Calculated properties

With DD-r2SCAN, we obtain for the Mg_Si–Hf_Si pair in beta-Si3N4 (space group P6_3/m, #176) (in its lowest form at each charge) (remark: the supercell may bias an open shell's anisotropy; not checked against measurements) a ∂E^f/∂ε_biax, (001) plane, tensile ε > 0, q = -1, EF = VBM of -438 meV/%, a strain sensitivity of the defect formation energy under [100] uniaxial tensile stress, signed minimum over orientations (q = -1, Fermi level at VBM) of -291 meV/% and a max. dE_f/dε over orientations (uniaxial stress ∥ [100], tensile ε > 0, q = -1, EF = E_VBM) of -2 meV/%.

Calculations on the B_Si–Al_Si pair in sinoite (Si2N2O) (in its lowest form at each charge) with DD-r2SCAN (remark: the supercell may bias an open shell's anisotropy; not checked against measurements) yield a ∂E^f/∂ε_biax, (001) plane, tensile ε > 0, q = +1, EF = VBM of 119 meV/% and a slope of defect formation energy vs. tensile strain, uniaxial stress along [100], charge +1, Fermi level at the valence band edge of 56 meV/%.

With HSE06, we obtain for the V_O–Y_Al pair in corundum (Al2O3) (in its lowest form at each charge) (remark: the supercell may bias an open shell's anisotropy; not checked against measurements) a ∂E^f/∂ε_biax, (001) plane, tensile ε > 0, q = +1, EF = VBM of -246 meV/%, a strain sensitivity of the defect formation energy under [100] uniaxial tensile stress, signed minimum over orientations (q = +1, Fermi level at VBM) of -102 meV/% and a max. dE_f/dε over orientations (uniaxial stress ∥ [100], tensile ε > 0, q = +1, EF = E_VBM) of -63 meV/%.

Calculations on the Sb_Sn–Al_Sn pair in tetragonal rutile SnO2 (in its lowest form at each charge) with DD-r2SCAN (remark: the supercell may bias an open shell's anisotropy; not checked against measurements) yield a ∂E^f/∂ε_biax, (001) plane, tensile ε > 0, q = +1, EF = VBM of 136 meV/%, a strain sensitivity of the defect formation energy under [100] uniaxial tensile stress, signed minimum over orientations (q = +1, Fermi level at VBM) of 25 meV/% and a max. dE_f/dε over orientations (uniaxial stress ∥ [100], tensile ε > 0, q = +1, EF = E_VBM) of 29 meV/%.

Calculations on Sr on Hf's site next to Ti on Hf's site in HfO2 (space group Pca21) (in its lowest form at each charge) with HSE06 (remark: the pair may not be bound; the supercell may bias an open shell's anisotropy; not checked against measurements) yield a ∂E^f/∂ε_biax, (001) plane, tensile ε > 0, q = -3, EF = VBM of -251 meV/% and a slope of defect formation energy vs. tensile strain, uniaxial stress along [100], charge -3, Fermi level at the valence band edge of -30 meV/%.

Calculations on Mg on Al's site next to Si on Al's site in rhombohedral LaAlO3 (space group R-3c) (in its lowest form at each charge) with DD-r2SCAN (remark: rough, as the host's stress is far from linear; the supercell may bias an open shell's anisotropy; not checked against measurements) yield a ∂E^f/∂ε_biax, (001) plane, tensile ε > 0, q = +2, EF = VBM of -170 meV/%, a strain sensitivity of the defect formation energy under [100] uniaxial tensile stress, signed minimum over orientations (q = +2, Fermi level at VBM) of -47 meV/% and a max. dE_f/dε over orientations (uniaxial stress ∥ [100], tensile ε > 0, q = +2, EF = E_VBM) of -29 meV/%.

Calculations on the V_O–F_O pair in hexagonal La2O3 (in its lowest form at each charge) with HSE06 (remark: the supercell may bias an open shell's anisotropy; not checked against measurements) yield a ∂E^f/∂ε_biax, (001) plane, tensile ε > 0, q = -1, EF = VBM of -121 meV/%, a strain sensitivity of the defect formation energy under [100] uniaxial tensile stress, signed minimum over orientations (q = -1, Fermi level at VBM) of -32 meV/% and a max. dE_f/dε over orientations (uniaxial stress ∥ [100], tensile ε > 0, q = -1, EF = E_VBM) of 2 meV/%.

Calculations on the Mg_Ga–Al_Ga pair in β-Ga2O3 (space group C2/m, #12) (in its lowest form at each charge) with HSEsol (remark: the supercell may bias an open shell's anisotropy; not checked against measurements) yield a ∂E^f/∂ε_biax, (001) plane, tensile ε > 0, q = +1, EF = VBM of -20 meV/% and a slope of defect formation energy vs. tensile strain, uniaxial stress along [100], charge +1, Fermi level at the valence band edge of 2 meV/%.